Simulation summary

compound	space group	functional	spontaneous polarisation [μC/cm2]	measured
Li₂CdMnF₆	R3	r2SCAN+U, at 0 K, by one route	43.4	-
strontium metaniobate	R3	r2SCAN, at 0 K, by one route	44.0	-
SbI$_3$Br$_2$Cl$_6$	P$\bar{1}$	r2SCAN+rVV10, at 0 K, by one route	0.0	-
wurtzite-derived Mg$_2$SbN$_3$	Cmc2$_1$	r2SCAN+rVV10, at 0 K, by one route	122.1	-
potassium stannate	Cmc2$_1$	r2SCAN, at 0 K, by one route	12.8	-
Nb$_{10}$O$_{23}$I$_4$	Cmm2	r2SCAN+rVV10, at 0 K, by one route	44.6	-
layered perovskite strontium pyroniobate	Cmc2$_1$	LDA, at 0 K, by one route	21.2	spontaneous polarisation 9 μC/cm² (298 K)
Nb2Te6I	P21/c	r2SCAN+rVV10, at 0 K, by one route	0.0	-
TmAg2SbS4	P2	r2SCAN, at 0 K, by one route	35.6	-
MnH3AsO6	P63	r2SCAN+rVV10, at 0 K, by one route	42.4	-
Cu2ZnSiS4	Pmn21	r2SCAN, at 0 K, by one route	69.2	-
Sn3F8	P21/c	rev-vdW-DF2, at 0 K, by one route	0.0	-
lanthanum diarsenide	P1	r2SCAN+rVV10, at 0 K, by one route	34.6	-
cobalt oxyhydroxide	R3m	r2SCAN+rVV10, at 0 K, by one route	26.2	-
sodium manganese trifluoride	R3c	r2SCAN+U, at 0 K, by one route	26.0	-
PbGe$_2$Se$_2$S	Cc	r2SCAN+rVV10, at 0 K, by one route	70.5	-
CsSbF4	P21	r2SCAN, at 0 K, by one route	17.7	-
KHTeO3	P21	r2SCAN, at 0 K, by one route	48.5	-
Ag$_3$GeS$_3$Cl	Cmc2$_1$	r2SCAN, at 0 K, by one route	44.7	-
Ge$_7$Sb$_2$Se$_{10}$	R$\bar{3}$m	r2SCAN+rVV10, at 0 K, by one route	0.0	-
Rb$_2$ZrTe$_2$Se	Cmc2$_1$	r2SCAN, at 0 K, by one route	7.8	-
SrAl2O4	P63	r2SCAN, at 0 K, by one route	4.3	-
AlO(OH)	R3m	r2SCAN+D4, at 0 K, by one route	40.0	-
NaSmGeS4	P21	r2SCAN, at 0 K, by one route	1.4	-